Simulation summary

Calculations on the B_{Ga}–Sc_{Ga} center in wurtzite GaN (net charge 0 e) with r2SCAN (remark: such values missed their lab check, which had only other elements) yield an initial-state Ga 2p core-level binding-energy shift relative to the perfect crystal, averaged over 4 atoms 2.7 Å from the defect center of 0.09 eV, an initial-state Ga 2p core-level binding-energy shift relative to the perfect crystal, averaged over 2 atoms 4.1 Å from the defect center of 0.08 eV and an initial-state Ga 2p BE shift vs. pristine bulk (one atom, 4.4 Å from defect center) of 0.05 eV.